Calculated properties

At the GFN1-xTB (tight binding) level, TaW3S4Se4 (P3m1) (+2.4% shear strain between [1-100] and [11-20]) shows an electronic DOS in a window of about ±0.4 eV centered on the Fermi energy of 0.289 states/eV per atom, a strain energy of 2.327 meV atom⁻¹ and a shear stress of 1.759 GPa.

According to DFT-PBEsol, SiC (Pmm2) has an electronic DOS in a window of about ±0.4 eV centered on the Fermi energy of 0.128 states/eV per atom.

According to DFT-PBEsol, C14 Laves phase HfCr₂ has an electronic DOS in a window of about ±0.4 eV centered on the Fermi energy of 0.833 states/eV per atom.

At the DFT-PBEsol level, Co3 Pt1 Si8 (Pmmm, orthorhombic) shows an electronic DOS in a window of about ±0.4 eV centered on the Fermi energy of 0.289 states/eV per atom.